DFT results

At the HISS level, Au₃CuIn₂Sn₆ (space group P-3m1) shows a computed bandgap of 0.00 eV.

At the DFT (r2SCAN) level, the ordered PbSnS₀.₅Se₁.₅ (110) surface (space group P4mm) (14.9 Å film) shows a computed bandgap of 0.41 eV.

According to hybrid DFT (HSE06), the Pd₆Au₅In (001) surface (space group Immm) (18.7 Å film) has a computed bandgap of 0.00 eV.

At the hybrid DFT (HSE06) level, a (11-20)-oriented film of SrNiSi₂ (about 10 Å thick (on the ordered crystal's own axes)) shows a computed bandgap of 0.00 eV.

According to optB88-vdW, the SrIrCuZn (11-20) surface (space group R3m) (4.3 Å film) has a computed bandgap of 0.00 eV.

According to DFT (r2SCAN), the CrAl₂ (001) surface (space group I4₁/amd) (11.5 Å film) has a computed bandgap of 0.00 eV.

At the DFT (r2SCAN) level, Cr2Ag2SbS6 (space group C2/m) shows a computed bandgap of 0.34 eV.

According to DFT-PBEsol, the SrAuBi (11-20) surface (space group P-6m2) (9.5 Å film) has a computed bandgap of 0.00 eV.

According to rev-vdW-DF2, MgHfZn (space group P4/nmm) has a computed bandgap of 0.00 eV.

At the DFT (r2SCAN) level, the Zn₃SSe₂ (010) surface (space group Cc) (17.6 Å film) shows a computed bandgap of 2.31 eV.

At the hybrid DFT (HSE06) level, a (100)-oriented film of Zr₂Sn (about 8 Å thick, with Pb for the outermost Sn) shows a computed bandgap of 0.00 eV.

At the TASK level, the (100) surface of La5Se4S (space group I4/mmm) (4.2 Å film) shows a computed bandgap of 0.00 eV.

At the hybrid DFT (HSE06) level, the CrIr₂ (001) surface (space group Cmcm) (8.5 Å film) shows a computed bandgap of 0.00 eV.

At the hybrid DFT (HSE06) level, the Mg₆In₂Ga (10-10) surface (space group P-62m) (6.9 Å film) shows a computed bandgap of 0.00 eV.

At the HISS level, the Li₄SrAs₂ (11-20) surface (space group R-3m) (8.7 Å film) shows a computed bandgap of 1.92 eV.

According to r2SCAN+D3(BJ), ordered SrSe₀.₈Te₀.₂ (space group I4/m) has a computed bandgap of 2.49 eV.